{"compound": "Mg3La3IrPd2 intermetallic", "space_group": "P-62m", "method": "PET-OMat-S (machine-learned potential)", "elastic modulus C44 [GPa]": 29.88, "Poisson's ratio (Hill)": 0.348, "longitudinal sound velocity vl (polycrystalline) [km s⁻¹]": 3.618, "shear sound speed (polycrystalline) [km s⁻¹]": 1.745, "Debye temperature derived from elastic moduli [K]": 203.1}
{"compound": "wurtzite indium monoarsenide", "method": "DFT-r2SCAN", "elastic modulus C44 [GPa]": 23.09, "Poisson's ratio (Hill)": 0.288, "longitudinal sound velocity vl (polycrystalline) [km s⁻¹]": 4.154, "shear sound speed (polycrystalline) [km s⁻¹]": 2.266, "Debye temperature derived from elastic moduli [K]": 246.4, "experimental value": "InAs (F-43m): Poisson's ratio = 0.3, longitudinal speed of sound = 4.35 km/s, transverse speed of sound = 2.35 km/s; InAs (zinc blende, F-43m): Debye temperature = 247 K"}
{"compound": "ScAlGe (scandium aluminum germanide)", "space_group": "I4/mmm", "method": "PET-OMat-S (machine-learned potential)", "elastic modulus C44 [GPa]": 36.40, "Poisson's ratio (Hill)": 0.269, "longitudinal sound velocity vl (polycrystalline) [km s⁻¹]": 5.766, "shear sound speed (polycrystalline) [km s⁻¹]": 3.243, "Debye temperature derived from elastic moduli [K]": 408.1}
{"compound": "Ti7VCN7", "space_group": "R3m", "method": "PET-MAD-S 1.6 (machine-learned potential)", "elastic modulus C44 [GPa]": 189.4, "Poisson's ratio (Hill)": 0.248}
{"compound": "SiBi4Te7", "space_group": "P-3m1", "method": "GFN1-xTB (tight binding)", "elastic modulus C44 [GPa]": 38.36, "Poisson's ratio (Hill)": 0.413}
{"compound": "In6GaN7 (indium gallium nitride)", "space_group": "I-4m2", "method": "GFN1-xTB (tight binding)", "elastic modulus C44 [GPa]": 38.66, "Poisson's ratio (Hill)": 0.320, "HV (empirical estimate) [GPa]": 4.923}
{"compound": "LiAg3Lu4Te8 (lithium silver lutetium telluride)", "space_group": "P-3m1", "method": "PET-MAD-S 1.6 (machine-learned potential)", "elastic modulus C44 [GPa]": 13.48, "highest zone-center phonon frequency of the computed cell [cm^-1]": 257.9, "formation energy referenced to the P-3m1 phases of LiLuTe2 and AgLuTe2 [meV atom⁻¹]": -1.292, "Poisson's ratio (Hill)": 0.330, "longitudinal sound velocity vl (polycrystalline) [km s⁻¹]": 3.064, "shear sound speed (polycrystalline) [km s⁻¹]": 1.542}
{"compound": "YScCSe", "space_group": "R3m", "method": "PET-OMat-S (machine-learned potential)", "elastic modulus C44 [GPa]": 56.90, "Poisson's ratio (Hill)": 0.226, "longitudinal sound velocity vl (polycrystalline) [km s⁻¹]": 6.105, "shear sound speed (polycrystalline) [km s⁻¹]": 3.633, "Debye temperature derived from elastic moduli [K]": 453.9}
{"compound": "La2Pd3Zn6 intermetallic", "space_group": "P-62m", "method": "PET-OMat-S (machine-learned potential)", "elastic modulus C44 [GPa]": 15.05, "Poisson's ratio (Hill)": 0.395, "longitudinal sound velocity vl (polycrystalline) [km s⁻¹]": 3.495, "shear sound speed (polycrystalline) [km s⁻¹]": 1.454, "Debye temperature derived from elastic moduli [K]": 181.5}
{"compound": "Sr2La4Sn3O2 (strontium lanthanum tin oxide)", "space_group": "I4/mmm", "method": "DFT-PBEsol", "elastic modulus C44 [GPa]": 20.91, "Poisson's ratio (Hill)": 0.282, "longitudinal sound velocity vl (polycrystalline) [km s⁻¹]": 3.942, "shear sound speed (polycrystalline) [km s⁻¹]": 2.172, "Debye temperature derived from elastic moduli [K]": 235.0}
{"compound": "Hf2TiNbN4 (hafnium titanium niobium nitride)", "space_group": "I-4m2", "method": "MACE-MPA-0 (machine-learned potential)", "elastic modulus C44 [GPa]": 83.49, "Poisson's ratio (Hill)": 0.319, "longitudinal sound velocity vl (polycrystalline) [km s⁻¹]": 6.433, "shear sound speed (polycrystalline) [km s⁻¹]": 3.316, "Debye temperature derived from elastic moduli [K]": 496.3}
{"compound": "Hf2FePtSb2 (hafnium iron platinum antimonide)", "space_group": "I-42d", "method": "DFT-r2SCAN", "elastic modulus C44 [GPa]": 75.51, "Poisson's ratio (Hill)": 0.287, "longitudinal sound velocity vl (polycrystalline) [km s⁻¹]": 4.623, "shear sound speed (polycrystalline) [km s⁻¹]": 2.527, "Debye temperature derived from elastic moduli [K]": 309.8}
{"compound": "HfAuN (hafnium gold nitride)", "space_group": "R-3m", "method": "SevenNet-l3i5 (machine-learned potential)", "elastic modulus C44 [GPa]": 43.98, "Poisson's ratio (Hill)": 0.383, "longitudinal sound velocity vl (polycrystalline) [km s⁻¹]": 3.774, "shear sound speed (polycrystalline) [km s⁻¹]": 1.643, "Debye temperature derived from elastic moduli [K]": 216.9}
{"compound": "beta-disodium disulfide", "space_group": "P63/mmc", "method": "SevenNet-0 (machine-learned potential)", "elastic modulus C44 [GPa]": 10.37, "Poisson's ratio (Hill)": 0.288, "longitudinal sound velocity vl (polycrystalline) [km s⁻¹]": 4.271, "shear sound speed (polycrystalline) [km s⁻¹]": 2.329, "Debye temperature derived from elastic moduli [K]": 273.0}
{"compound": "MoCo3Ge4 (molybdenum cobalt germanide)", "space_group": "R3", "method": "PET-OMat-S (machine-learned potential)", "elastic modulus C44 [GPa]": 69.17, "highest zone-center phonon frequency of the computed cell [cm^-1]": 298.4, "Poisson's ratio (Hill)": 0.313, "longitudinal sound velocity vl (polycrystalline) [km s⁻¹]": 5.252, "shear sound speed (polycrystalline) [km s⁻¹]": 2.738, "Debye temperature derived from elastic moduli [K]": 382.2}
{"compound": "Sc4AgCu intermetallic", "space_group": "P4/mmm", "method": "PET-OMat-S (machine-learned potential)", "elastic modulus C44 [GPa]": 44.87, "Poisson's ratio (Hill)": 0.310, "longitudinal sound velocity vl (polycrystalline) [km s⁻¹]": 4.734, "shear sound speed (polycrystalline) [km s⁻¹]": 2.486, "Debye temperature derived from elastic moduli [K]": 300.2}
{"compound": "Ta2MoN3", "space_group": "P-62m", "method": "PET-OMAD-S (machine-learned potential)", "elastic modulus C44 [GPa]": 174.7, "Poisson's ratio (Hill)": 0.278, "longitudinal sound velocity vl (polycrystalline) [km s⁻¹]": 6.512, "shear sound speed (polycrystalline) [km s⁻¹]": 3.612, "Debye temperature derived from elastic moduli [K]": 538.3}
{"compound": "MnFeNi2 intermetallic", "space_group": "R3m", "method": "DFT-r2SCAN", "remark": "doubtful", "elastic modulus C44 [GPa]": 67.13, "Poisson's ratio (Hill)": 0.322, "longitudinal sound velocity vl (polycrystalline) [km s⁻¹]": 5.624, "shear sound speed (polycrystalline) [km s⁻¹]": 2.883, "Debye temperature derived from elastic moduli [K]": 422.4}
{"compound": "Y3PTe2", "space_group": "P-3m1", "method": "PET-OMat-S (machine-learned potential)", "elastic modulus C44 [GPa]": 50.73, "Poisson's ratio (Hill)": 0.276, "longitudinal sound velocity vl (polycrystalline) [km s⁻¹]": 4.401, "shear sound speed (polycrystalline) [km s⁻¹]": 2.448, "Debye temperature derived from elastic moduli [K]": 270.4}
{"compound": "CaIn2PbBr6", "space_group": "R3", "method": "SevenNet-0 (machine-learned potential)", "elastic modulus C44 [GPa]": 6.83, "Poisson's ratio (Hill)": 0.392, "longitudinal sound velocity vl (polycrystalline) [km s⁻¹]": 2.620, "shear sound speed (polycrystalline) [km s⁻¹]": 1.106, "Debye temperature derived from elastic moduli [K]": 111.1}
{"compound": "RbNbCl6 (rubidium niobium chloride)", "space_group": "R-3", "method": "PET-OMAD-S (machine-learned potential)", "elastic modulus C44 [GPa]": 5.66, "Poisson's ratio (Hill)": 0.283, "longitudinal sound velocity vl (polycrystalline) [km s⁻¹]": 2.249, "shear sound speed (polycrystalline) [km s⁻¹]": 1.238, "Debye temperature derived from elastic moduli [K]": 135.7}
{"compound": "Mg4Zn3O7 (magnesium zinc oxide)", "space_group": "I4/mmm", "method": "SevenNet-0+D3(BJ) (machine-learned potential)", "elastic modulus C44 [GPa]": 90.01, "Poisson's ratio (Hill)": 0.285}
{"compound": "Sc3RuAg2 intermetallic", "space_group": "P4/mmm", "method": "PET-OMAD-S (machine-learned potential)", "elastic modulus C44 [GPa]": 50.48, "Poisson's ratio (Hill)": 0.308, "longitudinal sound velocity vl (polycrystalline) [km s⁻¹]": 4.763, "shear sound speed (polycrystalline) [km s⁻¹]": 2.510, "Debye temperature derived from elastic moduli [K]": 318.0}
{"compound": "Ru12AlGa2 intermetallic", "space_group": "I4/m", "method": "PET-OMat-S (machine-learned potential)", "elastic modulus C44 [GPa]": 103.8, "highest zone-center phonon frequency of the computed cell [cm^-1]": 290.7, "formation energy referenced to the I4/m phases of Ru4Ga and Ru4Al [meV atom⁻¹]": -0.866, "Poisson's ratio (Hill)": 0.337, "longitudinal sound velocity vl (polycrystalline) [km s⁻¹]": 5.786, "shear sound speed (polycrystalline) [km s⁻¹]": 2.869}